We ran harmonic transition-state theory on rev-vdW-DF2 on the surface reaction Ni(CH$_{2}$CHCH$_{2}$)$_{2}$(a) → Ni(CH$_{2}$CHCH$_{2}$)(CH$_{2}$CCH$_{2}$)(a) + H(a) on the Si termination of NiSi$_{2}$(111) in the presence of 15.6 preadsorbed Si atoms per nm² (1.15 nm² cell) (remark: this method missed its lab check on clean surfaces' barriers; the barrier may be too low, as DFT didn't follow the whole path; may be too fast, as any rise to the separated fragments isn't counted) and found that its log10 k$_{fwd}$ (s⁻¹) at 200 °C is -4.4, its log10 k$_{fwd}$ (s⁻¹) at 300 °C is -1.1, its log10 k$_{fwd}$ (s⁻¹) at 400 °C is 1.2 and its log10 of the reactive sticking coefficient at 300 °C is -2.5.

When the band of the O-H stretch of weakly hydrogen-bonded OH bonded to Si (one mode per cell) at the reacting site before the step O-Hf(C5H5)(NMe2)(OH)* + H2O → O-Hf(C5H5)(OH)2* + HNMe2 (earlier: HfCp(NMe2)3 binds at O-H and loses NMe2 as HNMe2, then H2O replaces the grafted group's NMe2 with OH, releasing HNMe2) on low-cristobalite SiO$_{2}$(101) (single-silanol coverage: 4.9 nm⁻²) (1.6 nm² cell) is calculated with r2SCAN+rVV10 (remark: such values missed their lab check in r2SCAN+rVV10; rough for a hydrogen-bonded group), the anharmonic vibrational frequency in the Morse approximation is 3471 1/cm.

When formation of adsorbed acetylacetone (Hacac) from Rh(acac)* and H* on rhodium (100), leaving Rh* (Hacac: acetylacetone (enol), acac: acetylacetonate) is calculated with rev-vdW-DF2 (remark: this method puts whole depositions too far uphill), the surface reaction energy ΔE, each adsorbate in its own cell is 0.06 eV.

When a Zn atom (neighbours O at 1.96, 1.98 and 1.99 Å; H at 1.67 Å; nearest metal Zn at 2.96 Å; 1.67 Å from the defect) at interstitial H (charge -1; as H on metal; nearest metals Zn at 1.7 Å, Zn at 1.8 Å, Zn at 2.9 Å, Zn at 3.0 Å and Ga at 3.1 Å) in non-crystalline Ga-Zn oxide of metal composition Ga:Zn = 1:5 is calculated with HSE06 ΔSCF on r2SCAN geometries (remark: not checked against measurements; a learned potential made the glass; usually not the lowest form at this charge; without the cell's charged background, about 0.2 eV higher per unit of positive charge), the zinc 2p core-level binding energy minus its mean value in the film without defects is 0.35 eV.